First-principles data

Q: What does PBEsol give for FeB₂N₃ [R32, No. 155] (magnetic ordering: ferromagnetic)?
A: The volume is 8.9 Å³ per atom.